Calculated properties

With HSE06-D3(BJ)//r²SCAN+rVV10, we obtain for the reaction N-H* + VO(OiPr)3 → N-VO(OiPr)2* + iPrOH (first ligand exchange) on β-Si3N4(0001) bearing 6.0 NH2 groups and 6.0 NH groups per nm² (surface cell area 1.50 nm²) (remark: r2SCAN+rVV10 missed its lab check on barriers) a ΔE‡ (from the adsorbed state) of 1.15 eV, an E_TS relative to separated reactants of 0.14 eV, a reverse activation barrier measured from the adsorbed final state of 0.90 eV and an overall kinetic barrier for reaction and desorption (largest cumulative climb between any state and a later one) of 1.15 eV.

Calculations on Pt replacing Zr (PtZr) in baddeleyite (ZrO2) (charge +1, spin 1/2, about C1 symmetry, nucleus: Zr with 7 O at 2.04 to 2.34 Å, 2.34 Å from the atom with the most spin) with r²SCAN on HSE06 geometries (remark: hardly checked against measurements for such a metal; the isotropic part lacks core polarization; in a test radical the isotropic part was over 25% off the all-electron value) yield a Zr-91 spin-dipolar hyperfine constant A_dip (A∥ = A_iso + 2A_dip) of 0.28 MHz.

Calculations on the splitting of surface-bound BH2N(C(CH3)(NCH3))(CH3) into surface-bound BHN(C(CH3)(NCH3))(CH3) and one hydrogen adatom on the (10-11) face of ruthenium with RPBE//rev-vdW-DF2 (remark: not checked against measurements; a lower, chelated state may have been missed) yield a ΔE of reaction with adsorbates at infinite separation of -0.37 eV.

Calculations on a substrate-free Hf0.5Zr0.5O2 film with a thickness of 7 cation layers, cut parallel to the (010) plane of the polar Pca21 crystal (polar axis along c, alternating Hf and Zr planes, clean surfaces) with r²SCAN+rVV10 (remark: not checked against measurements) yield a surface energy per unit area (mean of both faces) of 2.24 J m⁻², an excess energy over the monoclinic bulk crystal (space group P21/c) of 569.4 meV per cation and an absolute vacuum-level difference between the two surfaces of 0.17 eV.

Calculations on Cd-doped SiGe (F-43m, 3.7×10²⁰ cm⁻³, 1.56% of Ge sites substituted) (ordered-alloy model without spin-orbit coupling, periodic arrangement of neutral dopant atoms, undoped bulk r2SCAN cell dimensions) with LAK on r²SCAN geometries (remark: not checked against measurements; its carriers are neither clearly free nor bound) yield a net magnetic moment per dopant of 1.36 Bohr magnetons, a local magnetic moment of Cd of 0.13 Bohr magnetons and a mag. moment on the atoms bonded to Cd of 0.24 Bohr magnetons.

Calculations on the ligand substitution reaction [Au(C3H4N2)(H2O)3]³⁺ + C3H4N2 → [Au(C3H4N2)2(H2O)2]³⁺ + H2O in water (ligand, in any protonation state: pyrazole) with r²SCAN-D4/SMD//B3LYP-D4 with 12 explicit outer waters (remark: the same calculation in ωB97M-V/SMD missed its lab check; the method's mean absolute error on like measurements is 2.9 log units) yield a binding constant expressed as log10 K at 25 °C of 7.9.

With optB88-vdW//rev-vdW-DF2, we obtain for the bond-breaking step that turns adsorbed SiClI2 into adsorbed SiClI plus iodine adatom on Si/Ti-terminated Ti5Si3(0001) (remark: the same calculation in rev-vdW-DF2 missed its lab check; the program warned about an electronic state) a forward barrier E_a,fwd, referenced to the adsorbed reactant of 0.56 eV.

Calculations on an O atom (neighbours Ga at 1.96 Å (which has 4 O), In at 2.09 Å (5 O), In at 2.17 Å (5 O), Zn at 2.25 Å (5 O); 1.8 Å from the defect) at an O vacancy (charge +2; the missing O was bonded to 2 In and 1 Ga; nearest metals In at 2.0 Å, Ga at 2.1 Å, Ga at 2.5 Å, In at 2.7 Å and Ga at 3.3 Å) in InGaZnO4 (amorphous, quench rate = 3 K/ps) (broadening = 1 eV, energy calibrated to expt. ZnO peak) with r²SCAN with half a core hole (remark: such values missed their lab check; a learned potential made the glass) yield an O K-edge absorption threshold (taken at a cross-section of 0.25 Mb) of 531.76 eV, an E_centroid (O K-edge XAS, 528–548 eV) of 538.68 eV, an E_peak (O K-edge XAS, peak 1 of 2) of 533.5 eV and an O K-edge XAS peak position (peak 2 of 2) of 541.0 eV.

With ωB97M-V//ωB97X-D3(BJ), we obtain for the gas-phase ligand exchange Pt(MeCp)Me3 + SiCl4 = Pt(MeCp)Me2Cl + SiCl3CH3 a κ_Eckart (highest TS, 100 °C) of 1, a κ_Eckart (highest TS, 200 °C) of 1, a κ_Eckart (highest TS, 300 °C) of 1 and a κ_Eckart (highest TS, 400 °C) of 1.

With HSE06 on r²SCAN+rVV10 geometries, we obtain for Mg,Ta-codoped polar orthorhombic HfO2 (Pca2₁) with 6.25% Mg and 12.5% Ta on the cation sites (zero stress, single Hf26Ta4Mg2O64 SQS, homogeneous polarization switching via the tetragonal phase) (remark: not checked against measurements; the tetragonal structure is distorted) a ΔE_sw (switching barrier) of 62.6 meV per formula unit.

Calculations on Si on Hf's site next to Zr on Hf's site in HfO2 (Pca21) (charge -1, spin 1/2, about C1 symmetry, nucleus: Si with 3 O at 1.68 to 1.71 Å, part of the defect and with the most spin) with HSE06 (remark: the electron may be partly the host's own; the isotropic part lacks core polarization) yield an A_iso(²⁹Si) of -1773 MHz and an A_dip(²⁹Si) (A∥ = A_iso + 2A_dip) of -58.3 MHz.

With HSE06, we obtain for N on O's site next to Sb on Sn's site in rutile SnO2 (P42/mnm) (charge +1, spin 1/2, about Cs symmetry, nucleus: Sb with 5 O at 1.98 to 2.01 Å and 1 N at 2.07 Å, part of the defect, 2.07 Å from the atom with the most spin) (remark: the isotropic part lacks core polarization) an isotropic ¹²¹Sb hyperfine coupling constant of -246 MHz and an anisotropic ¹²¹Sb hyperfine constant b (A∥ = a + 2b) of -9.45 MHz.

With RPBE//rev-vdW-DF2, we obtain for Ni(PF3)4 on the Ni-precovered (7.8 atoms nm⁻²), Ni/Si-terminated NiSi(111) surface (1.54 nm² surface supercell) (remark: the same calculation in rev-vdW-DF2 missed its lab check on clean surfaces; an adsorbed state may be short-lived) an E_ads (negative if bound) of 0.87 eV.

Calculations on one triplet O2 molecule in Nb2O5 in the amorphous state (diffusion bottleneck in a single cell, its center 1.9 Å from the closest atom of the guest-free glass, closest contact d(O···O) = 2.32 Å) with transition-state theory on r²SCAN+rVV10 (remark: not checked against measurements; a learned potential made the glass; the search can miss sites where the gas takes an electron or reacts; what the saddle joins is unconfirmed; the top is approximate, as no saddle converged; uncertain by an order of magnitude or more; a real film may be far more permeable) yield a log10 P at 25 °C for that cell (dilute-gas permeability P in mol/(m·s·Pa)) of -50.9, a log10 P at 200 °C for that cell (dilute-gas permeability P in mol/(m·s·Pa)) of -37.9 and a log10 P at 400 °C for that cell (dilute-gas permeability P in mol/(m·s·Pa)) of -31.3.

Calculations on an O vacancy with one H 3.7 Å away (charge 0; as H on metal; the missing O was bonded to 3 Ga; the metals nearest to the vacant site are Ga at 1.5 Å, Zn at 2.1 Å, Ga at 2.6 Å, Ga at 3.1 Å and In at 4.0 Å) in amorphous In-Ga-Zn oxide (In:Ga:Zn = 1:4:1) with HSE06 on r²SCAN geometries (remark: not checked against measurements; a learned potential made the glass; this form is never the stable one in HSE06) yield a standard deviation of the full EPR spectrum due to In, Ga and H hyperfine splittings of 51.6 mT, an RMS field spread σ_B of the whole In, Ga and H EPR hyperfine pattern about its center of gravity (largest single-nucleus contribution excluded) of 5.4 mT and a normalized participation ratio of the spin density (~170-atom cell) of 0.035.

With transition-state theory on HSE06-D3(BJ) on r²SCAN+rVV10 geometries, we obtain for one S atom on unsupported pristine single-layer graphene (remark: not checked against measurements; bonds of the sheet break open; the atom probably desorbs more easily than it passes; rough, by a factor of ten or more; no tunnelling) a log₁₀(k/s⁻¹) for through-sheet barrier crossing from the landing site at 25 °C of -154.6 and a log₁₀(k/s⁻¹) for through-sheet barrier crossing from the landing site at 400 °C of -61.7.

With HSE06 ΔSCF on r²SCAN+rVV10 geometries, we obtain for a surface O atom (bonded to 2 Ga, and to Zn of the adsorbate; 0.4 Å above the adsorbate-free surface's top heavy atom) beside reacted ZnEt2 (split into C2H5Zn (on Ga and O) and C2H5 (on Ga)) on clean β-Ga2O3(010) slab (θ = 0.73 nm⁻²) (remark: its lab check passed, but had no case like this; the surface is metastable, as it has a lower form; other products may be lower) a BE(O 1s) relative to E_vac of the surface prior to adsorption (single-line experimental calibration) of 537.28 eV and a binding energy offset of the oxygen 1s photoemission peak from the substrate's own peak of 0.99 eV.

Calculations on the elementary step SiH3CH3* → SiH2CH3* + H* on CoSi(100) (Co/Si termination) precovered with 1.9 cyclopentadienyl (Cp) per nm² (1.56 nm² surface supercell) with harmonic transition-state theory on r²SCAN+rVV10//rev-vdW-DF2 (remark: the same calculation in rev-vdW-DF2 missed its lab check on clean surfaces' barriers; the slab's lower magnetic state isn't used) yield a log10 of the reverse reaction rate per site in s⁻¹ at unit coverages and 300 °C of 8.3 and a common logarithm of the reaction probability per surface collision from the gas phase at 300 °C, layer blocking not included of 0.0.

Calculations on a Pd interstitial defect (Pd_i) in monoclinic WO3 (P2_1/c) with r²SCAN (remark: the spin is unsure; a lower state may be missing) yield a local magnetic moment on the Pd atom in charge state +1, within its PAW sphere of 0.76 Bohr magnetons.

Calculations on the decomposition of SiH3Cl* to SiH2Cl* + H* over silicon-terminated tetragonal MoSi2(112) with preadsorbed iodine (5.6 atoms/nm²) (1.24 nm² surface supercell) with r²SCAN+rVV10//rev-vdW-DF2 (remark: the same calculation in rev-vdW-DF2 missed its lab check on clean surfaces' barriers; the surface itself rearranges; the layer rearranges into a higher form than its reference, and a lower one may exist; the search may have missed a lower arrangement of the layer; it binds differently on the clean surface) yield a ΔΔE_TS (covered − clean, each vs. gas phase) of 0.92 eV.

Calculations on Ge on Al's site next to a vacancy of N in wurtzite AlN (P63mc) (charge -1, spin 1/2, about Cs symmetry, nucleus: Al with 4 N at 1.89 to 1.90 Å, 3.27 Å from the atom with the most spin, mean of 2 alike) with HSE06 (remark: this charge is never the stable one; the sign means little, as η is near 1) yield a quadrupole coupling constant C_Q(²⁷Al) of -1.91 MHz and a nuclear quadrupole coupling asymmetry η of 0.96.

Calculations on Nb replacing Ti (NbTi) in orthorhombic TiSi2 (Cmcm) with RPBE on r²SCAN geometries (remark: not checked against measurements) yield a defect formation energy of dissolved Nb, chemical potentials fixed by bulk Nb and bulk Ti of 0.36 eV.

Calculations on a Ga atom (neighbours O at 1.83, 1.88 and 1.88 Å; H at 1.63 Å; nearest metal Ga at 3.14 Å; 1.63 Å from the defect) at an O vacancy holding two H (charge 0; as two H on metals; the missing O was bonded to 2 In and 1 Ga; nearest metals In at 1.8 Å, Ga at 2.0 Å, In at 2.9 Å, Zn at 3.1 Å and In at 3.3 Å) in a-InGaZnO (In:Ga:Zn = 3:1:1) with LAK ΔSCF on r²SCAN geometries (remark: not checked against measurements; a learned potential made the glass; includes a lasting rearrangement of the glass) yield a Ga 2p binding energy relative to the average for gallium in the defect-free film of 0.40 eV.

Calculations on a gallium dangling bond back-bonded to three nitrogen atoms near the interface of HfO2 with the (0001) surface of GaN (0.7 Å into the GaN from interface 1, the Ga face, (0001), of GaN against HfO2, total charge 0, reaction: Ga-H + H2O → Ga-OH + H2) with HISS (remark: one path at one site in one model; not checked against measurements) yield a ΔE_IS relative to a lone neutral passivated DB and H2O gas of -0.09 eV, a transition-state energy E_TS referenced to the isolated neutral passivated dangling bond and H2O(g) of 1.38 eV and a product-state energy referenced to the isolated neutral passivated defect and gaseous H2O of -0.11 eV.

Calculations on BH3* → BH2* + H*, Ir(111), 2.5 Me-amd nm⁻² precoverage (1.61 nm² cell, Me-amd: N,N'-dimethylacetamidinate) with harmonic transition-state theory on RPBE//rev-vdW-DF2 (remark: no saddle was found on the path; further bonds break past the saddle) yield a log10(k_f/s⁻¹) at 200 °C of 9.6, a log10(k_f/s⁻¹) at 300 °C of 10.3, a log10(k_f/s⁻¹) at 400 °C of 10.8 and a log10 of the reverse reaction rate per site in s⁻¹ at unit coverages and 300 °C of 13.1.

Calculations on the H-Be pair (H_i–Be_Si) in 4H-SiC (P6_3mc) (4H polytype, charge 0, spin 1/2, on the quasi-cubic site of Si, about C1 symmetry, nucleus: Si with 4 C at 1.87 to 1.90 Å, 1.87 Å from the atom with the most spin) with r²SCAN on HSE06 geometries (remark: the isotropic part lacks core polarization) yield an A_iso(²⁹Si) of 14.3 MHz and an A_dip(²⁹Si) (A∥ = A_iso + 2A_dip) of -0.84 MHz.

Calculations on a Si dangling bond (two O neighbors and one Si neighbor) near the interface between SiO2 and Si0.75Ge0.25(110) pseudomorphically strained to Si (1.4 Å into the amorphous SiO2 from interface 1, total charge 0, reaction: Si• + H2S → Si-SH + H) with HISS (remark: one path at one site in one model; the bonds that change differ from those named; the released atom ends up bonded, not free; an end point may not be fully relaxed; more than one step, with one saddle converged; the path dips below its start; not checked against measurements) yield an activation barrier in the forward direction of 0.30 eV.

With DD-r²SCAN, we obtain for the vacancy-F pair (VO–FO) in A-La2O3 (lowest-energy structure taken separately for each charge) (remark: the supercell may bias an open shell's anisotropy; not checked against measurements) a lowest eigenvalue of the elastic dipole tensor in charge state -1, with the Fermi level at the VBM (positive for lattice expansion) of 2.5 eV, an intermediate principal value of the force dipole tensor (elastic dipole, positive for dilation of the crystal) in the -1 charge state, E_F at the valence band top of 6.1 eV and an elastic dipole tensor, max. principal value (q = -1, E_F at VBM, > 0 for expansion) of 8.8 eV.

Calculations on the C-Au pair (C_i–Au_Si) in Si (lowest-energy structure taken separately for each charge) with r²SCAN (remark: the spin is unsure) yield a minimum principal component of the elastic dipole tensor for q = 0 (positive = expansive) of -6.9 eV, a P_2 (q = 0), elastic dipole tensor eigenvalue with P_1 ≤ P_2 ≤ P_3 (positive for expansion) of 4.0 eV and a P_1 in the 0 charge state (elastic dipole principal values ordered P_1 ≥ P_2 ≥ P_3, positive for dilatation of the crystal) of 15.0 eV.

With r²SCAN+rVV10, we obtain for the reaction O-H* + O-TiBr3* → (O)2TiBr2* + HBr (later ligand exchange; following O-H* + TiBr4 → O-TiBr3* + HBr; the grafted Ti is bonded to one O and one OH of the surface) on amorphous SiO2 with 4.1 OH/nm² (surface cell area 1.45 nm²) (remark: one patch of a glass that a learned potential made) a d(H–Br) at the TS (bond formed) of 1.85 Å, a transition-state interatomic distance of the O–H bond broken in the reaction of 1.07 Å, a transition-state interatomic distance of the Ti–Br bond broken in the reaction of 3.19 Å and a ν_i(TS), lower bound of 60 cm⁻¹.

With r²SCAN on HSE06 geometries, we obtain for Si on B's site next to a vacancy of N in BN (F-43m) (charge -1, spin 1/2, about C1 symmetry, nucleus: N with 3 B at 1.54 to 1.56 Å and 1 Si at 1.89 Å, 4.03 Å from the atom with the most spin) (remark: in a test radical the isotropic part was over 25% off the all-electron value) an isotropic ¹⁴N hfcc of 16.2 MHz and an axial part b of the ¹⁴N hyperfine interaction (A∥ = a_iso + 2b) of 2.26 MHz.

Calculations on gaseous GeH2FCl (name: chlorofluorogermane) with binary-encounter-Bethe (BEB) theory on G0W0 levels//ωB97X-D3(BJ) (remark: not checked against measurements) yield a total electron-impact ionization cross section at 15 eV of 0.679 Å², a total electron-impact ionization cross section at 20 eV of 2.45 Å², a total electron-impact ionization cross section at 30 eV of 5.16 Å², a total electron-impact ionization cross section at 50 eV of 7.45 Å², a total electron-impact ionization cross section at 70 eV of 8.01 Å² and a total electron-impact ionization cross section at 100 eV of 7.89 Å².